DFT results

## bare Pd(111) surface, surface Pd atom (bonded to 9 Pd, and to Ga of the adsorbate; level with the adsorbate-free surface's top heavy atom; one of 3 alike) beside reacted GaEt3 (split into C2H5Ga (on Pd) and 2 × C2H5 (on Pd)), at a coverage of 0.95/nm²
RPBE ΔSCF on r2SCAN+rVV10 geometries results
remark: its lab check passed, but had no case like this; other products may be lower
binding energy of the Pd 3d5/2 photoemission line (zero at the Fermi level, calibrated using one measured line): 335.37 eV
Pd 3d5/2 chemical shift referenced to the substrate's own Pd 3d5/2 line: 0.28 eV